Computed values

cubic RuSi (ruthenium monosilicide) [Pm-3m, #221], In solute, Δμi ≤ 0 and vacancy E_f ≥ 0 as the only bounds on the rich limits, no limits from other compounds / PBEsol on r2SCAN geometries (remark: the same calculation in r2SCAN missed its lab check) / Q (V_Si mechanism, equilibrium, Ru-rich, from the most stable site) 2.23 eV / equilibrium activation energy Q for diffusion via Si vacancies in the Si-rich limit, measured from its lowest-energy site 3.15 eV